Computed values

According to r²SCAN, Y2NiGa3 (Cm) has a stiffness coefficient c11 of 159 GPa, a stiffness coefficient c12 of 56.3 GPa, a stiffness coefficient c13 of 38.5 GPa, a stiffness coefficient c22 of 164 GPa, a stiffness coefficient c23 of 70.0 GPa and a stiffness coefficient c33 of 152 GPa.
At the r2SCAN+rVV10 level, AuBO3 (P21/c) shows a stiffness coefficient c46 of -55.2 GPa.
According to r²SCAN, ZnVO3F (P21/m) has a stiffness coefficient c44 of 49.8 GPa, a stiffness coefficient c55 of 47.4 GPa, a stiffness coefficient c66 of 26.8 GPa, a stiffness coefficient c15 of -1.1 GPa, a stiffness coefficient c25 of -4.2 GPa and a stiffness coefficient c35 of -40.5 GPa.
According to r2SCAN+U+rVV10, V3OF11 (Pc) has a stiffness coefficient c11 of 36.0 GPa, a stiffness coefficient c12 of 11.9 GPa, a stiffness coefficient c13 of 12.7 GPa, a stiffness coefficient c22 of 42.8 GPa, a stiffness coefficient c23 of 27.7 GPa and a stiffness coefficient c33 of 81.7 GPa.
According to r²SCAN, Y5GeP4 (I4/m) has a stiffness coefficient c16 of 21.8 GPa.
According to r2SCAN+U, the yttrium nickel fluoride YNiF6 (P-1) has a stiffness coefficient c11 of 41.1 GPa, a stiffness coefficient c12 of -5.7 GPa, a stiffness coefficient c13 of 22.5 GPa, a stiffness coefficient c22 of 45.1 GPa, a stiffness coefficient c23 of 23.1 GPa and a stiffness coefficient c33 of 77.4 GPa.
According to r²SCAN, Y6CO3N2 (C2/m) has a stiffness coefficient c11 of 308 GPa, a stiffness coefficient c12 of 81.8 GPa, a stiffness coefficient c13 of 87.1 GPa, a stiffness coefficient c22 of 309 GPa, a stiffness coefficient c23 of 87.6 GPa and a stiffness coefficient c33 of 280 GPa.
According to r²SCAN, intermetallic CaMg3 (P63/mmc) has a stiffness coefficient c11 of 41.5 GPa, a stiffness coefficient c12 of 33.3 GPa, a stiffness coefficient c13 of 15.6 GPa, a stiffness coefficient c33 of 71.7 GPa and a stiffness coefficient c44 of 20.6 GPa.
At the r2SCAN+rVV10 level, C20H22N2O10 (P-1) shows a stiffness coefficient c45 of -0.3 GPa, a stiffness coefficient c46 of -0.9 GPa and a stiffness coefficient c56 of 0.4 GPa.
According to r2SCAN+U, Mg2FeV3O11 (P-1) has a stiffness coefficient c11 of 214 GPa, a stiffness coefficient c12 of 86.6 GPa, a stiffness coefficient c13 of 102 GPa, a stiffness coefficient c22 of 229 GPa, a stiffness coefficient c23 of 71.6 GPa and a stiffness coefficient c33 of 175 GPa.
According to r²SCAN, the calcium gold antimonide Ca3Au2Sb (P-3m1) has a stiffness coefficient c11 of 85.3 GPa, a stiffness coefficient c12 of 36.4 GPa, a stiffness coefficient c13 of 33.0 GPa, a stiffness coefficient c33 of 48.9 GPa, a stiffness coefficient c44 of 23.7 GPa and a stiffness coefficient c14 of -1.0 GPa.
At the r2SCAN+U level, Mn2CrV3(PO4)6 (P1) shows a stiffness coefficient c24 of -2.9 GPa, a stiffness coefficient c25 of -0.1 GPa, a stiffness coefficient c26 of -13.7 GPa, a stiffness coefficient c34 of -5.4 GPa, a stiffness coefficient c35 of -12.7 GPa and a stiffness coefficient c36 of -1.9 GPa.
At the r²SCAN level, GaSnO(BO3) (Pnma) shows a stiffness coefficient c44 of 72.4 GPa, a stiffness coefficient c55 of 75.8 GPa and a stiffness coefficient c66 of 66.4 GPa.
At the r²SCAN level, Cu4Ga3AlSe8 (P1) shows a stiffness coefficient c24 of 11.4 GPa, a stiffness coefficient c25 of 0.0 GPa, a stiffness coefficient c26 of 0.0 GPa, a stiffness coefficient c34 of -11.6 GPa, a stiffness coefficient c35 of 0.0 GPa and a stiffness coefficient c36 of 0.0 GPa.
At the r²SCAN level, SrPbGeO4 (P212121) shows a stiffness coefficient c44 of 38.6 GPa, a stiffness coefficient c55 of 44.0 GPa and a stiffness coefficient c66 of 29.8 GPa.
At the r²SCAN level, the palladium silicide Pd5Si2 (C2/c) shows a stiffness coefficient c11 of 239 GPa, a stiffness coefficient c12 of 150 GPa, a stiffness coefficient c13 of 117 GPa, a stiffness coefficient c22 of 204 GPa, a stiffness coefficient c23 of 173 GPa and a stiffness coefficient c33 of 197 GPa.
At the r2SCAN+rVV10 level, γ-germanium monotelluride (Pnma) shows a stiffness coefficient c11 of 82.7 GPa, a stiffness coefficient c12 of -6.2 GPa, a stiffness coefficient c13 of -20.0 GPa, a stiffness coefficient c22 of 106 GPa, a stiffness coefficient c23 of 39.6 GPa and a stiffness coefficient c33 of 65.4 GPa.
At the r²SCAN level, intermetallic Ti8FeZn3 (P4/mmm) shows a stiffness coefficient c11 of 226 GPa, a stiffness coefficient c12 of 62.3 GPa, a stiffness coefficient c13 of 110 GPa, a stiffness coefficient c33 of 159 GPa, a stiffness coefficient c44 of 101 GPa and a stiffness coefficient c66 of 43.6 GPa.
At the r²SCAN level, BaCa2Zn4 (Immm) shows a stiffness coefficient c44 of 15.4 GPa, a stiffness coefficient c55 of 19.4 GPa and a stiffness coefficient c66 of 13.0 GPa.
At the r2SCAN+rVV10 level, talc (Mg3Si4O10(OH)2) (P-1) shows a stiffness coefficient c45 of -12.6 GPa, a stiffness coefficient c46 of 0.1 GPa and a stiffness coefficient c56 of -0.5 GPa.
According to r²SCAN, intermetallic NiIr5 (Pmmn) has a stiffness coefficient c44 of 140 GPa, a stiffness coefficient c55 of 215 GPa and a stiffness coefficient c66 of 239 GPa.
At the r²SCAN level, CoGa2Al (Cmcm) shows a stiffness coefficient c11 of 121 GPa, a stiffness coefficient c12 of 93.8 GPa, a stiffness coefficient c13 of 97.8 GPa, a stiffness coefficient c22 of 264 GPa, a stiffness coefficient c23 of 81.7 GPa and a stiffness coefficient c33 of 184 GPa.
According to r²SCAN, Ba2ZnGa3Ge4 (P-4m2) has a stiffness coefficient c11 of 87.2 GPa, a stiffness coefficient c12 of 57.6 GPa, a stiffness coefficient c13 of 30.5 GPa, a stiffness coefficient c33 of 104 GPa, a stiffness coefficient c44 of 43.3 GPa and a stiffness coefficient c66 of 30.1 GPa.
According to r²SCAN, barium orthoarsenate (Ba3(AsO4)2) (R-3m) has a stiffness coefficient c11 of 118 GPa, a stiffness coefficient c12 of 52.4 GPa, a stiffness coefficient c13 of 51.7 GPa, a stiffness coefficient c33 of 159 GPa, a stiffness coefficient c44 of 37.2 GPa and a stiffness coefficient c14 of -7.2 GPa.